crystal; system; functional; remark; H(products) − H(reactants) at 298 K [kJ mol⁻¹]
gas-phase reaction Zr(N(CH3)2)4 + SiH(NH2)3 → ZrH(N(CH3)2)3 + Si(NH2)3(N(CH3)2); "second reactant: a molecular model of a hydride on nitride; surface modeled: silicon nitride"; PBE0-D3(BJ)//ωB97X-D3(BJ); not checked against measurements; 25.9